Calculated properties

Ra2PoO in P4/nmm, tetragonal / r2SCAN shifted to the HSE06 gap + spin-orbit coupling / computed energy difference ΔE (absorption onset minus band gap) 0.09 eV / photon energy hν at the 10 per micron onset of direct absorption 2.84 eV / optical absorption coefficient for vertical transitions at a wavelength of 589 nm 3.0 per μm / ideal solar conversion efficiency of a 0.5 micron thick PV cell without phonon-assisted absorption 22.8 %